Calculated properties

Q: What does r2SCAN+U+rVV10 give for SnO2 in I4/m?
A: The density is 5.58 g/cm³.
In experiments on SnO2 (cassiterite, P42/mnm), the density is 7 g/cm³ (synthetic).

Task: estimate the r2SCAN result for BaCo2O4 in Cmc21.
Answer: density 5.05 g/cm³, energy above competing phases 59 meV/atom and cohesive energy 5.04 eV/atom

Task: estimate the r2SCAN result for Ba2RuO6 in Imm2.
Answer: density 5.94 g/cm³, energy above competing phases 54 meV/atom, cohesive energy 4.93 eV/atom and states at Fermi level 0.31 per eV per atom

Q: What does r2SCAN+rVV10 give for triclinic La$_{3}$As$_{4}$ in P$\bar{1}$, No. 2?
A: The density is 6.02 g/cm³, the energy above competing phases is 70 meV/atom, the cohesive energy is 5.08 eV/atom and the states at Fermi level is 0.09 per eV per atom.

Q: What does r2SCAN give for rhombohedral NaTbO$_{2}$ in R$\bar{3}$m, No. 166?
A: The density is 6.35 g/cm³.

Task: estimate the r2SCAN result for orthorhombic Mn$_{4}$OsIrPd$_{4}$ in Amm2, No. 38.
Answer: density 11.94 g/cm³, energy above competing phases 283 meV/atom, cohesive energy 4.63 eV/atom and states at Fermi level 0.62 per eV per atom

Q: What does r2SCAN+U give for Mn2O3 in C2/c?
A: The density is 3.70 g/cm³.
In experiments on Mn2O3 (phase not stated), the density is 4.89 g/cm³ (298 K).

Task: estimate the r2SCAN result for monoclinic Sr$_{2}$SmMgN$_{3}$ in P2$_{1}$, No. 4.
Answer: density 5.21 g/cm³

Q: What does r2SCAN give for trigonal CaTiVCoCu in P$\bar{3}$m1, No. 164?
A: The density is 4.58 g/cm³, the energy above competing phases is 31 meV/atom, the cohesive energy is 4.19 eV/atom and the states at Fermi level is 0.67 per eV per atom.

Task: estimate the r2SCAN result for ZrMn2FeRh4Ga2 in C2/m.
Answer: density 9.32 g/cm³, energy above competing phases 71 meV/atom, cohesive energy 5.02 eV/atom and states at Fermi level 0.38 per eV per atom

Q: What does r2SCAN give for orthorhombic ScGa$_{3}$O$_{6}$ in Pna2$_{1}$, No. 33?
A: The density is 5.42 g/cm³, the energy above competing phases is 23 meV/atom and the cohesive energy is 5.47 eV/atom.

Q: What does r2SCAN+U+rVV10 give for rhombohedral NiSc$_{2}$SbO$_{6}$ in R$\bar{3}$, No. 148?
A: The density is 4.93 g/cm³ and the energy above competing phases is 71 meV/atom.

Q: What does r2SCAN give for orthorhombic Co$_{2}$RuO$_{4}$ in Imm2, No. 44?
A: The density is 6.68 g/cm³, the energy above competing phases is 74 meV/atom and the cohesive energy is 5.05 eV/atom.

Q: What does r2SCAN+rVV10 give for trigonal Sc$_{3}$TiMnP$_{5}$ in P3m1, No. 156?
A: The density is 3.56 g/cm³, the energy above competing phases is 109 meV/atom, the cohesive energy is 5.18 eV/atom and the states at Fermi level is 0.16 per eV per atom.

Q: What does r2SCAN give for trigonal ZnScO in P3, No. 143?
A: The density is 4.99 g/cm³, the energy above competing phases is 100 meV/atom, the cohesive energy is 4.98 eV/atom and the states at Fermi level is 0.25 per eV per atom.

Task: estimate the r2SCAN result for chalcopyrite BeCN2 in I-42d.
Answer: density 3.34 g/cm³, energy above competing phases 130 meV/atom and cohesive energy 5.71 eV/atom

Task: estimate the r2SCAN+U result for trigonal ZnNiFeInO$_{5}$ in P3m1, No. 156.
Answer: density 6.07 g/cm³ and energy above competing phases 96 meV/atom

Q: What does r2SCAN give for orthorhombic ZrTi$_{2}$N$_{4}$ in Cmcm, No. 63?
A: The density is 5.56 g/cm³, the energy above competing phases is 12 meV/atom, the cohesive energy is 6.62 eV/atom and the states at Fermi level is 0.06 per eV per atom.

Task: estimate the r2SCAN result for Nb4Ge3 in I222.
Answer: density 8.37 g/cm³, energy above competing phases 24 meV/atom, cohesive energy 5.83 eV/atom and states at Fermi level 0.53 per eV per atom

Task: estimate the PBEsol result for tetragonal Mn$_{2}$Ga in I4/mmm, No. 139.
Answer: density 8.76 g/cm³, energy above competing phases -14 meV/atom and states at Fermi level 0.96 per eV per atom

Q: What does r2SCAN+U give for monoclinic Mg$_{3}$Mo$_{2}$O$_{6}$ in C2/m, No. 12?
A: The density is 5.10 g/cm³ and the energy above competing phases is 39 meV/atom.

Q: What does r2SCAN give for Ru3Ge in P21?
A: The density is 11.22 g/cm³, the energy above competing phases is 36 meV/atom, the cohesive energy is 5.79 eV/atom and the states at Fermi level is 0.61 per eV per atom.

Q: What does r2SCAN+rVV10 give for hexagonal Li$_{26}$AgBi$_{9}$ in P$\bar{6}$2m, No. 189?
A: The density is 4.82 g/cm³, the energy above competing phases is 7 meV/atom and the cohesive energy is 2.49 eV/atom.

Q: What does r2SCAN give for tetragonal LaFeGa$_{6}$ in P4/mmm, No. 123?
A: The density is 6.88 g/cm³, the energy above competing phases is 16 meV/atom, the cohesive energy is 3.58 eV/atom and the states at Fermi level is 0.34 per eV per atom.

Q: What does r2SCAN give for monoclinic Ba$_{5}$C$_{2}$F$_{2}$ in Cm, No. 8?
A: The density is 3.96 g/cm³, the cohesive energy is 4.40 eV/atom and the states at Fermi level is 0.44 per eV per atom.

Task: estimate the r2SCAN result for monoclinic Al$_{2}$Se$_{3}$ (dialuminum triselenide) in Cc, No. 9.
Answer: density 3.81 g/cm³, energy above competing phases -44 meV/atom and cohesive energy 3.96 eV/atom
Experimentally, it has a density of 3.91 g/cm³ (monoclinic). Experimentally, Al2Se3 (phase not stated) has a cohesive energy of 3.93 eV per atom (heats of formation).

Q: What does r2SCAN give for rhombohedral Re$_{3}$C in R$\bar{3}$m, No. 166?
A: The density is 19.06 g/cm³, the energy above competing phases is 420 meV/atom, the cohesive energy is 7.20 eV/atom and the states at Fermi level is 0.77 per eV per atom.

Task: estimate the r2SCAN+rVV10 result for GeTeSe in P3m1.
Answer: density 6.05 g/cm³, cohesive energy 3.10 eV/atom and states at Fermi level 0.513 per eV per atom
Experiment gives GeTeSe (α) a density of 5.6 g/cm³.

Q: What does r2SCAN give for triclinic LaCu$_{3}$O$_{6}$ in P$\bar{1}$, No. 2?
A: The density is 6.37 g/cm³, the energy above competing phases is 91 meV/atom and the cohesive energy is 4.63 eV/atom.

Task: estimate the r2SCAN result for ZrMoBC in Cmcm.
Answer: density 7.44 g/cm³, cohesive energy 7.02 eV/atom and states at Fermi level 0.295 per eV per atom

Task: estimate the r2SCAN+U+rVV10 result for hexagonal Mn$_{3}$C$_{6}$N$_{8}$S$_{3}$ in P$\bar{6}$, No. 174.
Answer: density 2.53 g/cm³ and energy above competing phases 305 meV/atom

Task: estimate the r2SCAN result for orthorhombic Ti$_{4}$GaB$_{6}$ in Pmmm, No. 47.
Answer: density 5.05 g/cm³, energy above competing phases 39 meV/atom, cohesive energy 6.31 eV/atom and states at Fermi level 0.31 per eV per atom